Calculated properties

Compound, Space group, Functional, Remark, ω_max(Γ) [1/cm]
Mg2Y3, "P4/mmm, no. 123", MEAM (force field), without LO-TO splitting, 195
Fr2PdF6, Fm-3m, PET-MAD-S 1.6 (machine-learned potential), without LO-TO splitting, 579
Hf5FeZn4, "P4/mmm, no. 123", DFT-LDA, without LO-TO splitting, 198
CaPdAl2Ge, I4mm, DFT (PBEsol), without LO-TO splitting, 323
Co2FeNi6, "C2/m, no. 12", MACE-MPA-0 (machine-learned potential), without LO-TO splitting, 252
MgCoMn2B, P4/mmm, PET-OMat-S (machine-learned potential), without LO-TO splitting, 691
Ti2FeIr2CuGa2, P-4m2, MACE-MPA-0 (machine-learned potential), without LO-TO splitting, 254
Rh3Al3Si, "R-3m, no. 166", DFT (PBEsol), without LO-TO splitting, 386